DFT results

Cu4Al2InBS8 (space group C2) | TM | reciprocal of the direction-averaged inverse hole effective mass: 0.899 m0
ZrWGe (space group P4/nmm) | revTPSS | DOS near E_F (about ±0.2 eV): 0.640 states/eV per atom